DFT results

With HSE06, we obtain for an arsenic-on-selenium substitution (site 7 of 7) in Zn₄Mg₃Se₇ (R3m) (substituted fraction x = 1/21) a lattice constant a of 4.088 Å, a lattice constant c of 71.06 Å, a mean distance from the doped site to its 4 nearest neighbours of 2.615 Å and a change in volume per atom of 0.337 %.
With r²SCAN+D3(BJ), we obtain for Ga₃InTe₂S₂ (Pm) a mean electron effective mass of 0.20 electron masses.
With r2SCAN, we obtain for Ge₃Si₃C₂ (Pm) a lattice constant a of 5.948 Å, a lattice constant b of 3.515 Å, a lattice constant c of 6.206 Å, a density of 4.175 g/cm³, a mean distance to the nearest neighbour of 1.989 Å and a β of the conventional cell of 91.01 °.
Calculations on a neutral antimony vacancy defect (4-fold site) in SnPd₄Sr₂Sb₃ (P4̄m2) (30-atom cell, chemical potentials of the pure elements) with PBEsol yield a formation energy of 1.89 eV.
With r²SCAN+SOC, we obtain for the (100) surface of LaRhPdGa2 (P4/nmm) (8.7 Å film) a surface energy of 1.32 J/m².
With r2SCAN, we obtain for a neutral Ni vacancy (site 5 of 5) in LaScNi10 (Pmmm) (24-atom cell) a mean outward shift of the defect site's first shell of neighbours of -0.014 Å and a largest shift of a host atom of 0.083 Å.
Calculations on InCu₂Ce₂ (P4/mbm) with PET-OMat-S (machine-learned potential) yield a formation energy of -0.24 eV per atom.
With r2SCAN, we obtain for Co substituting for Cr in Hf2CrN3 (P-3m1) (1 in 8) (remark: doubtful) a net spin moment of the cell of 17.28 μB.
With r2SCAN, we obtain for a tantalum-on-tin substitution in stannite SnHgCu₂Se₄ (substituted fraction x = 1/4) a substitution energy of -0.14 eV.
With optB88-vdW, we obtain for a zinc-on-copper substitution in Al₆CuTa (P4/mmm) (substituted fraction x = 1/4) (remark: doubtful: it includes the strain energy of another functional's geometry) a substitution energy of 0.36 eV.
With PBEsol, we obtain for a neutral Hf vacancy in Hf6In2N (Fm-3m) (36-atom cell, from the pure elements) a formation energy of 2.24 eV.
With LDA, we obtain for a (112̄0)-oriented surface of BiIn₅Ag₂Ni₂ (P3m1) (6.8 Å slab) (remark: doubtful: it includes the strain energy of another functional's geometry) a surface energy of 0.75 J/m².
Calculations on a (112̄0)-oriented surface of Ga₂AgAu₂Sc (P3̄m1) (4.4 Å slab) with r²SCAN+SOC (remark: doubtful: it includes the strain energy of another functional's geometry) yield a surface energy of 1.05 J/m².
Calculations on InLa₅Se₄ (I4/m) with BEEF-vdW yield a computed band gap of 0.00 eV.
Calculations on a (112̄0)-oriented surface of Ga₂Ag₂MgSr (P3̄m1) (9.0 Å slab) with AM05 (remark: doubtful) yield a density of states within about 0.2 eV of the Fermi level of 0.489 states/eV per atom.
With r2SCAN, we obtain for NaCuZnSnS4 (I-4) a shear modulus (Hill average) of 19.48 GPa, a Young's modulus (Hill average) of 52.54 GPa, an energy of mixing from Na2ZnSnS4 and Cu2ZnSnS4 in the I-42m structure of 29.52 meV/atom, a Poisson's ratio (Hill average) of 0.349, a longitudinal speed of sound in a polycrystal of 4.731 km/s and a transverse speed of sound in a polycrystal of 2.280 km/s.
Calculations on CoFe₇ (Fm3̄m) with AM05 yield a density of states within about 0.4 eV of the Fermi level of 1.714 states/eV per atom and a largest spin moment on one atom of 0.000 μB.
With r2SCAN, we obtain for BiAc₂Li₄Rb₂Sb₃ (Cm) (remark: doubtful) a mean electron effective mass of 0.66 electron masses.
With HSE12s+SOC, we obtain for a neutral magnesium vacancy defect in Mg₄SrBa (F4̄3m) (24 atoms per supercell) a density of states within about 0.4 eV of the Fermi level of 0.743 states/eV per atom.
Calculations on the (11-20) surface of Sc4RhInGa2 (R-3m) (11.8 Å film) with r²SCAN+rVV10+SOC yield a density of states within about 0.2 eV of the Fermi level of 0.543 states/eV per atom.
Calculations on a neutral Zn-on-Cd antisite (4-fold site) in Cd3ZnSn2O8 (Imm2) (28-atom cell, from the pure elements) with MACE-MPA-0 (machine-learned potential) yield a formation energy of -0.40 eV.
With HISS+SOC, we obtain for MoW₂SiC₄ (P3m1) a density of states within about 0.4 eV of the Fermi level of 0.349 states/eV per atom.
With HSE06, we obtain for a neutral Ga-on-Y antisite (next to 1 Ga, 12 Ni and 3 Y) in Y3Ni8Ga (Cm) (36-atom cell, from the pure elements) (remark: doubtful: it includes the strain energy of another functional's geometry) a formation energy of 0.53 eV.
Calculations on a 2D sheet of Pt₃V₂S₃Se₇ with r2SCAN yield a lattice constant a of 3.577 Å, a lattice constant b of 29.85 Å and a height between the outermost atoms of 3.485 Å.